First-principles data

| formula | space group | case | theory | remark | result |
|---|---|---|---|---|---|
| Nb3VGa2C2(11-20) surface | P3m1, trigonal | 6.1 Å thick | r²SCAN+D3(BJ) | - | calculated band-gap energy 0.00 eV |
| Sc4AlN3 | P6_3/mmc, hexagonal | substitutional Si on the Al site, 16.7% Si-doped | r²SCAN+rVV10 | - | electronic density of states near the Fermi level (within about 0.4 eV) 0.226 states/eV per atom |
| ZrPtSi(10-10) surface | P-62m, hexagonal | 9.5 Å thick | HSE06 | - | calculated band-gap energy 0.00 eV |
| TaCrAlC | - | (10-10) slab, thickness t ≈ 8 Å (ordered-cell indices), Si substitution at the outermost Al sites | HSE06 | doubtful | vacuum work function 4.40 eV |
| LaIrGeN(100) surface | P4/nmm, tetragonal | 6.0 Å thick | PBEsol | - | vacuum work function 3.49 eV |
| HfZr3N | Pm-3m, cubic | neutral Hf-site vacancy, 40-atom cell, μ_i = μ_i(pure element) | HSE06 | doubtful: it includes the strain energy of another functional's geometry | formation enthalpy 1.95 eV |
| orthorhombic tantalum(V) nitride | - | substitutional Ru on the Ta site (site 2 of 2), 1 in every 18 substituted | r2SCAN | - | ΔE_sub 6.04 eV |
| LaYCu2O4(11-20) surface | P-3m1, trigonal | 3.7 Å thick | vdW-DF3-opt2 | - | VBM depth below vacuum 4.67 eV |
| ordered In0.2Ga0.8N | Cm, monoclinic | substitutional Mn on the Ga site (site 3 of 4), 1 in every 12 substituted | PBEsol | - | ΔE_sub 1.83 eV |
| Ta2W2O11 | R-3m, rhombohedral | nanosheet, 1-layer | rVV10 | - | ΔE_f -2.56 eV atom⁻¹ |
| RbC | Pnma | neutral C vacancy (5-fold site), 32-atom cell | r2SCAN | - | calculated largest spacing between adjacent energy levels near the Fermi level 1.008 eV; calculated highest occupied to lowest unoccupied eigenvalue gap 1.008 eV |
| Hf3TaSb4 | R3, rhombohedral | - | r²SCAN+SOC | - | electronic density of states near the Fermi level (within about 0.4 eV) 0.361 states/eV per atom |
| W5RuPt4(101) surface | P4/mmm, tetragonal | 10.8 Å thick | HSE06 | doubtful: it includes the strain energy of another functional's geometry | surface energy γ 3.21 J/m2 |
| IrCoCuAl | - | (110) slab, t ≈ 8 Å, outermost Al atoms replaced with Ru | r2SCAN | doubtful: the cell isn't fully relaxed | calculated band-gap energy 0.00 eV |
| Hg3SSe2(010) surface | Cc, monoclinic | 19.3 Å thick | HSE06 | doubtful: it includes the strain energy of another functional's geometry | surface energy γ 0.15 J/m2 |
| ordered In0.25Al0.75N(11-20) surface | R3m, rhombohedral | 8.0 Å thick | LDA | - | calculated smallest direct gap 1.236 eV |
| Hf4Bi3Sb5 | Fmm2, orthorhombic | - | r2SCAN | - | calculated density 10.69 g cm⁻³; mean nearest-neighbor separation 3.031 Å; lattice parameter a 8.391 Å; b-axis length 8.394 Å; unit-cell edge length c 17.19 Å; average nearest-neighbor distance around Sb (CN = 5) 3.041 Å |
| K3MoO3F3 | R3 | Cl substituting for O, 1 in 12 | r2SCAN | - | total spin magnetic moment of the cell 1 Bohr magnetons |
| MgAgCl3 | P2_1/m, monoclinic | neutral Ag-site vacancy, 40-atom simulation cell | PBEsol | doubtful: the moment doesn't fit the electron count, so bands are partly filled on this k-mesh | total spin magnetic moment of the cell 0.778 Bohr magnetons; largest local magnetic moment (spin contribution) 0.062 Bohr magnetons |
| La2Rh3ZnP4 | P-4m2, tetragonal | substitutional In on the Zn site, 1 in every 4 substituted | r2SCAN | - | lattice parameter a 4.230 Å; unit-cell edge length c 9.764 Å; mean dopant–neighbour distance over the 4 closest atoms 2.651 Å; relative change in volume per atom 1.218 % |
| Sc2Cu2Zn3 | C2/m, monoclinic | - | r2SCAN | - | ΔE_f -0.33 eV atom⁻¹ |
| Fe11Si | Cmmm | - | rMS-RPBEl | - | electronic density of states near the Fermi level (within about 0.4 eV) 0.790 states/eV per atom; spin polarization near E_F 9.51 %; largest local magnetic moment (spin contribution) 2.396 Bohr magnetons |
| Ga4BP5(11-20) surface | R3m, rhombohedral | 7.4 Å thick | PET-OMat-S (machine-learned potential) | - | surface energy γ 0.58 J/m2 |
| ordered Cd0.2Hg0.4Zn0.4Te(100) surface | C2, monoclinic | 10.0 Å thick | r2SCAN | - | VBM depth below vacuum 5.55 eV |